Computed values

crystal	case	method	remark	contribution of the assigned motion to the band [%]
hydroxylated (101) face of α-cristobalite SiO2 with 4.9 OH nm⁻² present as single silanols	band of the skeletal bend at N bonded to two C and Mo (mixed with the skeletal bend at Mo bonded to three N and O; torsion of CH3 bonded to N; one mode per cell) at the reacting site after the step O-H* + Mo(NMe2)4 → O-Mo(NMe2)3* + HNMe2, 1.6 nm² surface cell	r²SCAN+rVV10	the product may have lower forms; less sure, as it couples to atoms that were held	33
clean (111) surface of copper	band of the bend of CH bonded to two C and Cu (mixed with the bend of CH bonded to two C; the 2nd highest in wavenumber of 8 such; one mode per cell) at the reacting site after the step RuCp2 → Ru(C5H5)* + C5H5*, 0.9 nm² surface cell	r²SCAN+rVV10	the product may have lower forms	77
β-Si3N4(0001) with 6.0 NH2/nm² and 6.0 NH/nm²	band of the symmetric Si-N stretch of NH bonded to two Si (mixed with the motion of the slab's own bonds; bend of SiH bonded to two Cl and N; one mode per cell) at the reacting site after the step N-H* + SiHCl3 → N-SiHCl2* + HCl, 1.5 nm² surface cell	r²SCAN+rVV10	the product may have lower forms; less sure, as it couples to atoms that were held	45
bare Ru(0001)	band of the symmetric stretch of H bonded to Ru and Si (mixed with the antisymmetric stretch of H bonded to Ru and Si; 2 modes per cell) at the reacting site before the step Cl* + SiH3* → SiH3Cl (earlier: SiH3Cl dissociates at its bond to Cl), 1.0 nm² cell	r²SCAN+rVV10	-	69
hydroxyl-terminated monoclinic HfO2(-111) with 2.3 terminal and 2.3 bridged OH per nm²	band of the Hf-F stretch of F bonded to Hf and W (mixed with the symmetric Hf-O stretch of OH bonded to two Hf; the higher in wavenumber of 2 such; 2 modes per cell) at the reacting site after the step O-H* + WF6 → O-WF5* + HF, 1.3 nm² surface cell	r²SCAN+rVV10	other bonds also changed, which the equation doesn't show; the product may have lower forms; less sure, as it couples to atoms that were held	59
H-terminated Si(100)-(2×1) (one H per dimer atom)	band of the bend of CH bonded to two C (mixed with the C-O stretch of O bonded to C and Ir; the higher in wavenumber of 2 such; 2 modes per cell) at the reacting site after the step Si-H* + Ir(acac)3 → Si-Ir(acac)2* + Hacac, 1.2 nm² surface cell	r²SCAN+rVV10	the product may have lower forms	60
clean (110) surface of molybdenum	band of the symmetric stretch of H bonded to Mo and Si (mixed with the antisymmetric stretch of H bonded to Mo and Si; one mode per cell) at the reacting site after the step SiH2Cl* → SiH2* + Cl* (earlier: SiH2Cl2 dissociates at its bond to Cl), 1.1 nm² surface cell	r²SCAN+rVV10	the product may have lower forms	67
clean amorphous InGaZnO4 surface	band of the rock of CH3 bonded to Al (the 2nd highest in wavenumber of 4 such; one mode per cell) at the reacting site before the step AlMe2* → AlMe* + Me* (earlier: AlMe3 monomer dissociates at its bond to Me), 1.2 nm² surface cell	r²SCAN+rVV10	one small patch, and a learned potential made the glass	74
clean (111) surface of iridium	band of the rock of CH3 bonded to C (mixed with the wag of CH2 bonded to C and Zn; the 2nd highest in wavenumber of 3 such; one mode per cell) at the reacting site after the step ZnEt2 → ZnEt* + Et*, 1.0 nm² surface cell	r²SCAN+rVV10	noisy force constants; the product may have lower forms	48
clean (111) surface of rhodium	band of the antisymmetric deformation of CH3 bonded to two Rh (mixed with the umbrella of CH3 bonded to two Rh; the higher in wavenumber of 2 such; one mode per cell) at the reacting site after the step AlMe3 → AlMe2* + Me*, 1.0 nm² surface cell	r²SCAN+rVV10	the product may have lower forms	66
clean (111) surface of aluminum	band of the rock of CH3 bonded to N (the highest in wavenumber of 3 such; one mode per cell) at the reacting site before the step SiMe3* → SiMe2* + Me* (earlier: SiMe3(NMe2) dissociates at its bond to NMe2), 1.1 nm² surface cell	r²SCAN+rVV10	-	78
bare GaAs(110)	band of the antisymmetric deformation of CH3 bonded to Si (mixed with the antisymmetric deformation of CH3 bonded to N; umbrella of CH3 bonded to N; 7 modes per cell) at the reacting site after the step SiMe3(NMe2) → SiMe3* + NMe2*, 1.4 nm² cell	r²SCAN+rVV10	the product may have lower forms	78
(-111) facet of monoclinic ZrO2 hydroxylated to 4.5 bridging OH sites per nm²	band of the Hf-Cl stretch of Cl bonded to Hf (one mode per cell) at the reacting site after the step O-HfCl3* + H2O → O-HfCl2(OH)* + HCl (earlier: HfCl4 binds at O-H and loses Cl as HCl), 1.3 nm² surface cell	r²SCAN+rVV10	the product may have lower forms; less sure, as it couples to atoms that were held	61
hydroxylated α-Al2O3(0001) surface with 15.3 bridging OH groups per nm²	band of the bend of OH bonded to two Al and Hf (the lower in wavenumber of 2 such; 2 modes per cell) at the reacting site before the step O-H* + O-HfCl3* → (O)2HfCl2* + HCl (earlier: HfCl4 binds at O-H and loses Cl as HCl), 1.4 nm² surface cell	r²SCAN+rVV10	-	76